| compound | symmetry | method | result |
|---|---|---|---|
| C6H10Ag2I2N2S2 | P-1 | r²SCAN+rVV10 | computed least direct gap with spin-orbit coupling 1.29 eV |
| Fe-Ni-Rh compound Fe2NiRh | Cmmm | r2SCAN | states at the Fermi level 0.75 per eV per atom |